When the (110) surface plane of yttrium scandium nitride (Y2Sc3N5) (space group I4/mmm) (4.7 Å thick film) is calculated with vdW-DF-cx, the valence band maximum below the vacuum level is 2.8 eV. We ran PBE+U on the (010) surface plane of ordered Hf0.5Ti0.5O2 (space group P21/m) (7.3 Å thick film) (remark: doubtful: the cells may differ in a second way, such as a distortion that only some of them made, so their differences needn't come from the stated change) and found that its valence band maximum below the vacuum level is 7.3 eV. We ran PBEsol on the (010) surface plane of monoclinic HfO2 (5.1 Å thick film) and found that its valence band maximum below the vacuum level is 3.8 eV. We ran PBE+D4 on a nanosheet of ordered InTe0.5Se0.5 (space group R3m) (2 layers thick) (remark: doubtful) and found that its valence band maximum below the vacuum level is 5.1 eV.